Simulation summary

Formula; Space group; Case; Method; Result
Ti6In2O (001); #12; terminated by half a plane of O, with Ti3In beneath; DFT-r2SCAN; O surface-atom displacement along the outward normal, referenced to the slab center -0.32 Å
rock-salt SnSb; Fm-3m; (110) surface, ending in SnSb over SnSb; r2SCAN+rVV10; "Sn surface-atom displacement along the outward normal, referenced to the slab center -0.22 Å; Sb surface-atom displacement along the outward normal, referenced to the slab center 0.11 Å"
SrBeF4 (001); #14; F-terminated, with F, Sr and BeF beneath; DFT-r2SCAN; F surface-atom displacement along the outward normal, referenced to the slab center -0.06 Å
DyPd2Ga; Pnma; (001) surface, ending in DyGa over 2 Pd; DFT-r2SCAN; "Ga surface-atom displacement along the outward normal, referenced to the slab center 0.06 Å; Dy surface-atom displacement along the outward normal, referenced to the slab center -0.29 Å"
NiPt3B2 (010); #12; NiPt3B2-terminated, with NiPt3B2 beneath; DFT-r2SCAN; "Ni surface-atom displacement along the outward normal, referenced to the slab center -0.03 Å; B surface-atom displacement along the outward normal, referenced to the slab center -0.12 Å"
Ba4MgSi2N6; Fddd; (011) surface, ending in Ba over Ba and N; DFT-r2SCAN; Ba surface-atom displacement along the outward normal, referenced to the slab center -0.09 Å
Nb4Co4Si7 (100); #139; terminated by 2 Si, with Si beneath; DFT-r2SCAN; Si surface-atom displacement along the outward normal, referenced to the slab center 0.01 Å
ScRuGa (110); #74; terminated by half a plane of RuGa, with Sc beneath; DFT-r2SCAN; "Ga surface-atom displacement along the outward normal, referenced to the slab center 0.05 Å; Ru surface-atom displacement along the outward normal, referenced to the slab center -0.34 Å"
C22H20CuN4O6 (001); #2; terminated by H (out of CH), with O, H, CN (out of C2N), C, H, C, C (out of C2N), H, C (out of CH) and H beneath; r2SCAN+rVV10; H surface-atom displacement along the outward normal, referenced to the slab center -0.74 Å
ordered Zr0.5Ti0.5 (010); #38; Zr-terminated, with Zr and 2 Ti beneath; DFT-r2SCAN; Zr surface-atom displacement along the outward normal, referenced to the slab center -0.02 Å
MnNi2Al3 (103); #123; MnNi2Al3-terminated, with MnNi2Al3 beneath; DFT-r2SCAN; "Al surface-atom displacement along the outward normal, referenced to the slab center 0.09 Å; Ni surface-atom displacement along the outward normal, referenced to the slab center -0.11 Å; Mn surface-atom displacement along the outward normal, referenced to the slab center 0.05 Å"
Y6C3S2 (001); #12; terminated by half a plane of S, with 3 Y beneath; DFT-r2SCAN; S surface-atom displacement along the outward normal, referenced to the slab center -0.14 Å
β-Mn2V2O7; C2/m; (010) surface, ending in Mn over 2 O; r2SCAN+U; Mn surface-atom displacement along the outward normal, referenced to the slab center -0.25 Å
Bi2In2Te5 (10-10); #164; terminated by Te (out of BiTe2), with BiTe (out of BiTe2) and In2Te beneath; r2SCAN+rVV10; Te surface-atom displacement along the outward normal, referenced to the slab center -0.48 Å
Zr5Pt3 (0001); #193; terminated by half a plane of Zr, with Zr3Pt3 beneath; DFT-r2SCAN; Zr surface-atom displacement along the outward normal, referenced to the slab center -0.01 Å
La7Mo7O30 (10-10); #148; terminated by 2 O (out of 5 O), with 2 O (out of 3 O), La (out of LaO), LaO, Mo, Mo (out of MoO), O, O (out of MoO), O (out of LaO), O, O (out of 3 O), 2 O, 3 O (out of 5 O) and LaMo beneath; r2SCAN+U; O surface-atom displacement along the outward normal, referenced to the slab center -0.10 Å
SnGeS3; P21/c; (100) surface, ending in S over Ge; r2SCAN+rVV10; S surface-atom displacement along the outward normal, referenced to the slab center 0.10 Å
TaH2 (110); #225; terminated by half a plane of TaH2, with TaH2 beneath; DFT-r2SCAN; "H surface-atom displacement along the outward normal, referenced to the slab center 0.03 Å; Ta surface-atom displacement along the outward normal, referenced to the slab center -0.39 Å"
monoclinic LaBO3 (11-1); -; O-terminated, with O and O beneath; DFT-r2SCAN; O surface-atom displacement along the outward normal, referenced to the slab center -0.08 Å
rock salt CsH (111); #225; terminated by half a plane of H, with Cs beneath; r2SCAN+rVV10; H surface-atom displacement along the outward normal, referenced to the slab center -0.65 Å
Zr4GaSi; I422; (100) surface, ending in half a plane of GaSi over 2 Zr; DFT-r2SCAN; "Ga surface-atom displacement along the outward normal, referenced to the slab center -0.11 Å; Si surface-atom displacement along the outward normal, referenced to the slab center -0.15 Å"
CaZnSbF (100); #129; CaZnSbF-terminated, with CaZnSbF beneath; DFT-r2SCAN; "Ca surface-atom displacement along the outward normal, referenced to the slab center -0.39 Å; Zn surface-atom displacement along the outward normal, referenced to the slab center -0.20 Å; Sb surface-atom displacement along the outward normal, referenced to the slab center 0.25 Å; F surface-atom displacement along the outward normal, referenced to the slab center -0.37 Å"
ordered Cd0.25Zn0.75O (010); #31; Zn2O2-terminated, with O beneath; DFT-r2SCAN; "Zn surface-atom displacement along the outward normal, referenced to the slab center -0.33 Å; O surface-atom displacement along the outward normal, referenced to the slab center -0.04 Å"
Zn3Ta2O8 (11-1); #15; terminated by 2 O, with Zn and ZnTaO beneath; DFT-r2SCAN; O surface-atom displacement along the outward normal, referenced to the slab center -0.03 Å
Co6Al5Si (010); #65; Co2Al2-terminated, with Co2AlSi beneath; DFT-r2SCAN; "Co surface-atom displacement along the outward normal, referenced to the slab center -0.07 Å; Al surface-atom displacement along the outward normal, referenced to the slab center 0.05 Å"
AuSn (210); #62; AuSn-terminated, with AuSn beneath; DFT-r2SCAN; "Sn surface-atom displacement along the outward normal, referenced to the slab center -0.17 Å; Au surface-atom displacement along the outward normal, referenced to the slab center -0.09 Å"
Ni2V2O7 (001); #14; terminated by O (out of NiVO), with half a plane of O, NiV (out of NiVO) and O beneath; r2SCAN+U; O surface-atom displacement along the outward normal, referenced to the slab center 0.07 Å
NiAs2O6; P-31m; (10-11) surface, ending in O over O and As; r2SCAN+U; O surface-atom displacement along the outward normal, referenced to the slab center -0.02 Å
Rb4Mg3H10 (010); #64; RbH-terminated, with Mg beneath; DFT-r2SCAN; "Rb surface-atom displacement along the outward normal, referenced to the slab center -0.08 Å; H surface-atom displacement along the outward normal, referenced to the slab center 0.00 Å"
Chevrel-phase HgMo6S8 (10-11); -; terminated by half a plane of Hg, with S beneath; DFT-r2SCAN; Hg surface-atom displacement along the outward normal, referenced to the slab center 0.96 Å
K3LiP2O7 (010); #20; Li-terminated, with half a plane of K and 2 O beneath; DFT-r2SCAN; Li surface-atom displacement along the outward normal, referenced to the slab center -0.51 Å
L21 Co2VAl (110); -; Co2VAl-terminated, with Co2VAl beneath; DFT-r2SCAN; "V surface-atom displacement along the outward normal, referenced to the slab center -0.04 Å; Al surface-atom displacement along the outward normal, referenced to the slab center 0.11 Å; Co surface-atom displacement along the outward normal, referenced to the slab center -0.12 Å"